Calculated properties

Crystal	System	Functional	Remark	Result
H adatom on the Mo(321) surface with an initial C₆H₆ areal density of 1.2 nm⁻²	surface cell area 1.67 nm²	optB88-vdW//rev-vdW-DF2	the same calculation in rev-vdW-DF2 missed its lab check on clean surfaces	formation energy (against H2(g)) -0.80 eV
CH₂C(O)CHCCH/NiAl(100) (Al-terminated)	-	rev-vdW-DF2	this method missed its lab check	formation energy (against CH4(g), H2O(g) and H2(g)) 3.25 eV
single N atom on CoAl(110) (Al/Co termination) with 5.5 preadsorbed Al(CH₃) per nm²	surface cell area 0.91 nm²	r²SCAN+rVV10//rev-vdW-DF2	the same calculation in rev-vdW-DF2 missed its lab check on clean surfaces; the slab's lower magnetic state isn't used	formation energy (against NH3(g) and H2(g)) 0.39 eV; change in adsorption energy from the clean surface (positive if weaker) 0.37 eV
N_O point defect close to the interface of amorphous HfO₂ on amorphous InGaZn₄O₇	1.7 Å into the amorphous HfO2 from interface 2, at a site bonded to 3 Hf, Fermi level at the VBM of amorphous InGaZn4O7, against N2 molecules and O2 molecules	r2SCAN	one site in one model; includes a wider rearrangement of the stack; not converged with the cell's size; its depth differs with its charge; not checked against measurements	formation energy (charge +2) 2.84 eV